Hf5S7Se3 (Cm, monoclinic), atomically thin sheet, layer number N = 1; r2SCAN+D3(BJ); average nearest-neighbor distance: 2.564 Å; vertical distance between the top and bottom atoms: 3.269 Å; lattice parameter along the a axis: 3.677 Å; b-axis length: 31.78 Å
Sc2NO (C2/c), (001) surface, 11.1 Å film; r²SCAN; average nearest-neighbor distance: 2.176 Å; extent of the slab's atomic coordinates along the surface normal: 8.970 Å; shortest nearest-neighbor distance: 2.123 Å